| Compound | Space group | System | Method | Result |
|---|---|---|---|---|
| Be3HgTeS3 | R3m, no. 160 | - | HSE06 | volume 18.9 Å³ per atom |
| Y4AsTe3(100) surface | I4/mmm, no. 139 | 9.0 Å thick | HSE06 | calculated band gap 0.00 eV |